Formula & Space group & Case & Functional & Remark & Result \\
\hline
decomposition of surface-bound CH$_{3}$C(CH$_{3}$)OH to surface-bound CH$_{3}$C(CH$_{3}$)O and hydrogen adatom on W(110) & - & - & RPBE//rev-vdW-DF2 & not checked against measurements & reaction energy E$_{rxn}$, non-interacting separate adsorbates -1.24 eV \\
acidic Si–N hydrolysis (cluster: Si(CH$_{3}$)$_{2}$(NH$_{2}$)-NHSiH$_{3}$, model for: SiCN, etchant: aq. H$_{3}$O⁺) & - & plus 3 explicit H2O, etchant conc. 1 M, proceeding associatively & LC-ωPBE-D3(BJ)/SMD//B3LYP-D4 & this method missed its lab check; the change with temperature is unreliable; ωB97M-V's Si-N barriers are far below those from measured etch rates & lg(k/s⁻¹) per bond from Eyring theory at 80 °C and c(etchant) = 1 mol/L 5.3; lg(k/s⁻¹) per bond from Eyring theory at 160 °C and c(etchant) = 1 mol/L 6.3 \\
α-gallium(III) nitride & - & Ga$_{i}$, total magnetization (μB): 0 for q = +3, 1 for q = +2 & DFT-r2SCAN & such energies were too low in their lab check & vertical photoionization energy for electron emission from charge state +2 1.73 eV; photon energy of vertical emission on hole capture at charge +2, if radiative 0.63 eV \\
hydroxylated monoclinic HfO$_{2}$($\bar{1}$11) surface (2.3 terminal OH/nm², 2.3 bridging OH/nm²) & - & Hf atom (in HfI2; bonded to 2 I, and to 3 O of the surface) of the adsorbed product of the step O-H* + O-HfI3* → (O)2HfI2* + HI (earlier: HfI4 binds at O-H and loses I as HI), surface coverage 0.76 nm⁻² & HSE06 ΔSCF on r²SCAN+rVV10 geometries & its lab check passed, but had no case like this; the product may have lower forms; less sure for a transition metal in a compound & Hf 4f7/2 binding energy shift relative to the substrate peak -0.24 eV \\
amorphous Si3N4 with 4.3 NH2 and 4.3 NH per nm² & - & reaction N-H* + Hf(MeCp)2Me(OMe) → N-Hf(MeCp)2(OMe)* + CH4 (Hf(MeCp)2Me(OMe) = methoxo(methyl)bis(methylcyclopentadienyl)hafnium), 1.16 nm² cell, gas at 10 Pa & transition-state theory on optB88-vdW//r²SCAN+rVV10 & r2SCAN+rVV10 missed its lab check on sticking probabilities; its edge-sharing tetrahedra may be unusually reactive; one patch of a glass that a learned potential made; the slab has a lower form; with estimated vibrations & log10(net TOF / s⁻¹) at 150 °C, without competing reactions -2.8; log10(net TOF / s⁻¹) at 250 °C, without competing reactions -3.2; log10(net TOF / s⁻¹) at 350 °C, without competing reactions -3.4; log10(net TOF / s⁻¹) at 450 °C, without competing reactions -3.6 \\
MoH2Cp2 adsorbed on Mo(110) precovered with 11.4 H per nm² & - & A = 1.75 nm² & optB88-vdW//rev-vdW-DF2 & the same calculation in rev-vdW-DF2 missed its lab check on clean surfaces; an adsorbed state may be short-lived & E$_{ads}$ (negative if bound) -3.21 eV \\
clean (111) surface of copper & - & reaction RuO4 → RuO3* + O* at a full inhibitor layer of 1,2,4-triazole (bound by triazole → C2H2N3* + ½ H2; 5.4 per nm²), less one molecule per cell,, supercell area of 1.48 nm² & r²SCAN+rVV10 & an unconfirmed saddle; the inhibitors move aside, over an unknown barrier & QTAIM charge of the reacting Ru atom at the transition state 1.55 e; QTAIM charge of the reacting O atom at the transition state -1.02 e \\
SiBr$_{2}$Cl$_{2}$* on Si-terminated TiSi(210) (cell axes b < c < a) & - & - & optB88-vdW//rev-vdW-DF2 & the same calculation in rev-vdW-DF2 missed its lab check & E$_{ads}$ (negative if bound) -0.82 eV; ΔE$_{f}$ [HCl(g)/SiH$_{4}$(g)/HBr(g)/H$_{2}$(g) reference] -3.98 eV \\
clean surface of InGaZnO$_{4}$ in the amorphous phase & - & surface Zn atom (bonded to 3 O, and to Cl of the adsorbate; 1.7 Å below the adsorbate-free surface's top heavy atom) beside reacted Si2Cl6 (split into Cl5Si2 (on O and Zn) and Cl (on Ga)), surface coverage 0.86 nm⁻² & HSE06 ΔSCF on r²SCAN+rVV10 geometries & its lab check passed, but had no case like this; one small patch, and a learned potential made the glass; other products may be lower & Zn 2p3/2 binding energy shift relative to the substrate peak 0.52 eV \\
amorphous SiC:H dielectric whose H atomic fraction is 42% (represented by Si$_{40}$C$_{44}$H$_{60}$) & - & one NH3 molecule, min.-energy site, 1 cell, d(center–nearest atom) = 2.15 Å in pristine glass, min. contact d(H···H) = 1.98 Å & PBE0-D3(BJ) on r²SCAN+rVV10 geometries & not checked against measurements; the glass is a bond-switching model & solution energy E$_{sol}$ (gas-phase reference, negative = bound) -0.04 eV \\
α-cristobalite SiO2(101) with 4.9 single silanols per nm² & - & reaction O-HfCl3* + MeNH2 → O-HfCl2(NHMe)* + HCl (co-reactant's ligand exchange; following O-H* + HfCl4 → O-HfCl3* + HCl; the grafted Hf is bonded to one O and one OH of the surface), 1.63 nm² cell & r²SCAN+rVV10 & the saddle may be that of another motion & ZPE contribution to the surface reaction barrier E$_{a}$, referenced to the adsorbed reactant -0.20 eV; ΔZPE of the transition state relative to the separated reactants -0.10 eV \\
the reaction Ru(EtCp)2* → Ru(cyclo[C(CHCH3)CHCHCHCH])(EtCp)* + H* on Ru(0001) precovered with 5.0 O per nm² & - & 1.59 nm² cell & harmonic transition-state theory on optB88-vdW//rev-vdW-DF2 & the same calculation in rev-vdW-DF2 missed its lab check on clean surfaces' barriers; the barrier may be too high, as the path starts above the reactants' lowest state; any barrier to entering the layer is left out; may be too fast, as any rise to the separated fragments isn't counted & log10(reaction probability per collision from the gas) at 300 °C, site blocking by the layer ignored 0.0 \\
loss of one H atom from adsorbed CH$_{3}$C(CH$_{2}$)CH$_{2}$ to the Al/Ni-terminated NiAl(110) surface, leaving CH$_{3}$C(CH)CH$_{2}$* and H* & - & - & rev-vdW-DF2 & not checked against measurements & reaction energy E$_{rxn}$, non-interacting separate adsorbates 0.09 eV \\
B20 PtAl & - & grain-boundary-free, perfectly rough surfaces (p = 0), orientationally averaged & r²SCAN with spin–orbit coupling + a Boltzmann size-effect model & not checked against measurements; its bulk resistivity comes from a calculation that missed its lab check; leaves out conduction by topological surface states & resistivity at 295 K for a film thickness of 5 nm 66.6 μΩ cm; resistivity at 295 K for a film thickness of 10 nm 48.9 μΩ cm; resistivity at 295 K for a film thickness of 20 nm 39.0 μΩ cm; resistivity at 295 K for a film thickness of 50 nm 32.8 μΩ cm \\
dissociative electron attachment to gas-phase InH$_{2}$I yielding InH$_{2}$⁻ + I & - & - & CCSD(T)//ωB97X-D3(BJ) & not checked against measurements & thermochemical threshold at 0 K 1.62 eV \\
the gas-phase ion-pair formation e⁻ + IrH(chd) → Ir(chd)⁺ + H⁻ + e⁻ & - & chd: 1,3-cyclohexadiene & PBE0-D3(BJ)//ωB97X-D3(BJ) & not checked against measurements & thermochemical threshold at 0 K 9.14 eV \\
solid Mo(iPr-amd)(C5Me5)(NtBu) & - & crystallizing as discrete molecules in P212121, with Z = 4 for the primitive cell & rev-vdW-DF2 & this method missed its lab check on differences between like compounds; this functional's sublimation energies depend on the pseudopotentials & vibrationless sublimation energy Δ$_{sub}$E at 0 K 132.4 kJ/mol; Δ$_{sub}$H at 298 K (approximated by static Δ$_{sub}$E − 2RT) 127.4 kJ/mol; E$_{coh}$ (relative to isolated molecules at the in-crystal geometry) 136.1 kJ/mol; energy change upon gas-phase geometry optimization of a molecule extracted from the crystal -3.7 kJ/mol \\
Si-terminated IrSi(011) with one Ir atom 0.8 Å below the surface replaced by Ta & - & lattice parameters b < a < c & r²SCAN+rVV10 on rescaled rev-vdW-DF2 geometries & the same calculation in rev-vdW-DF2 missed its lab check on pure metals & energy to replace one iridium atom with tantalum using the elemental solids as reservoirs 1.04 eV; seg. energy (ref. like site at depth 3.5 Å, negative favors this site) 0.26 eV \\
α-Al$_{2}$O$_{3}$ (surface orientation (0001), no adsorbates) & - & ordered monolayer of the thiol C12H26S (R-SH → RS* + H*, R = dodecyl, H* on a surface anion) & BEEF-vdW on rev-vdW-DF2 geometries & this kind of calculation missed its lab check & optimal packing density among 2.56, 3.41 and 5.11 (lowest energy per molecule) 2.56 molecules/nm² \\
the gas-phase reaction CH2CHCHCCH2 → CH2CHCHCCH + H & - & - & a collision-limit estimate on CCSD(T)//PBE0-D3(BJ) with Lindemann falloff & not checked against measurements & log10(k$_{max}$ / s⁻¹) at 300 °C in 100 Pa N$_{2}$, with k$_{max}$ an upper bound on the rate constant -15.0 \\
1T-hafnium disulphide & - & As$_{i}$ & r²SCAN+rVV10 & the guest may have taken a host atom's site & QTAIM charge of the As atom with the defect in the +3 charge state 0.88 e \\
layered hexagonal (held flat) AlN with Ca on 4.17% of the cation sites and Ta on 2.08% of the cation sites & - & stress-free, one quasi-random Al45Ca2TaN48 cell & DFT (LDA) & not checked against measurements & ΔE relative to wurtzite 158.5 meV per formula unit \\
interstitial H in amorphous In-Ga-Zn oxide (In:Ga:Zn = 1:4:1) & - & 174-atom sample no. 1 & DFT-HSE06 & a learned potential made the glass; the activation energy is too high, to judge by measurements & activation energy for long-range migration out of the deepest trap site, charge +1 1.34 eV \\
alpha-tellurium dioxide & - & Ta$_{i}$ & DD-RSH-CAM & this charge state isn't settled & shortest Ta–O bond length, q = +5 1.86 angstrom; shortest Ta–O bond length, q = +3 1.79 angstrom; shortest Ta–O bond length, q = +1 1.83 angstrom \\
oxygen vacancy (V_O) in amorphous indium gallium zinc oxide with In:Ga:Zn = 2:1:2 & - & 4-site average, local environment of the O site: 1 In, 1 Ga, 1 Zn & DFT-HSE06 & a learned potential made the glass; not checked against measurements; the RPA puts such levels lower in energy; leaves out sites that trap nothing; some of its traps are shallow in r2SCAN, and may ionise in a larger cell & (+2/0) charge transition level below the conduction band minimum, after any downhill hop in each charge state -0.35 eV; +2/0 charge transition level below the conduction-band edge, without any site change between charge states 0.11 eV \\
isolated Br⁰–Tl⁰ atom pair & - & zero of energy at infinitely separated atoms, lowest electronic state obtained & scalar-relativistic LDA & not checked against measurements & interaction energy at a separation of 0.8 Å 632.6 eV; interaction energy at a separation of 0.9 Å 388.2 eV; interaction energy at a separation of 1 Å 241.2 eV \\
Si(OEt)4 adsorbed on a free monolayer of h-BN & - & coverage 0.74 per nm², intact & rev-vdW-DF2//r²SCAN+rVV10 & not checked against measurements & adsorption energy E$_{ads}$ (negative = exothermic) -0.66 eV \\
amorphous In-Zn oxide (In:Zn = 1:5) & - & Zn atom (bonded to 4 O; 3.86 Å from the defect) at an O vacancy holding one H (charge -1; as H on metal; the missing O was bonded to 1 In and 3 Zn; nearest metals Zn at 1.8 Å, Zn at 2.2 Å, In at 2.3 Å, Zn at 2.5 Å and Zn at 3.1 Å) & HSE06 on r²SCAN geometries & such values missed their lab check; a learned potential made the glass; it may ionize in a larger cell; metals trap two of the electrons, and in HSE06 such forms are almost never as stable as charge +1 & electric quadrupole interaction constant C_Q(⁶⁷Zn) -23.1 MHz \\
N dangling bond (backed by two Si) with added H near the interface of nitrided SiO2 on Si(001) & - & a-SiO$_{2}$ side of interface 2, d = 2.0 Å & DFT-HSE06 & one site in one model; shallow levels aren't counted; a lower structure may be missing & charge state of lowest formation energy over the whole Si band gap 0.00 e \\
aqueous conversion of [Au(C2H8NO)(OH)(H2O)2]³⁺ (square planar, singlet, ligand bound by 1 amine N, protonated at alcohol O ×2) to [Au(C2H7NO)(H2O)3]³⁺ (square planar, singlet, ligand bound by 1 amine N, protonated at alcohol O) & - & balanced by liquid water; ligand, in any protonation state: ethanolamine & PBE0-D3(BJ)/SMD//B3LYP-D4 with no outer waters & not checked against measurements; a structure keeps a stray imaginary mode & standard Gibbs free energy change at 25 °C 4.7 kJ/mol \\
gaseous TiH3⁻ & - & triplet, anion of: titanium trihydride & ωB97M-V//ωB97X-D3(BJ) & the singlet is spin-contaminated, so the true gap is probably about twice this & ΔE$_{elec}$(singlet − triplet) 0.32 eV \\
hexagonal Ti (titanium) & P6$_{3}$/mmc, #194 & Mn$_{i}$ & RPBE on r²SCAN geometries & not checked against measurements & dissolution energy of Mn, referenced to bulk Mn 1.36 eV \\